Calculated properties

| Crystal | Case | Functional | Remark | Quadrupolar coupling constant of ⁹¹Zr [MHz] |
|---|---|---|---|---|
| monoclinic ZrO2 | Y substitutional on Zr adjacent to a Ta substitutional on Zr, charge -1, spin 1/2, about C1 symmetry, nucleus: Zr with 7 O at 2.01 to 2.31 Å, 3.93 Å from the atom with the most spin | PBEsol on HSE06 geometries | not checked against measurements | -28.4 |